Formula  Symmetry  System  Method  Result
VCrPt6  P4/mmm  +1.5% biaxial strain in the (001) plane, other dimensions held  PBEsol+DMFT  largest persistent d-electron local moment in the paramagnet 4.011 μB; maximum short-time (τ = 0) d-shell moment 4.151 μB
CaIn2As  P4/mmm  -  PET-MAD-S 1.6 (machine-learned potential)  E_form -0.50 eV atom⁻¹
Hf₂TiFe₄Ge₄  Immm, No. 71  -  DFT-PBEsol  mean atomic volume 14.3 Å3/atom
Rh₂CoPb  I4/mmm, No. 139  -  PBEsol+DMFT  largest persistent d-electron local moment in the paramagnet 1.825 μB; maximum short-time (τ = 0) d-shell moment 1.971 μB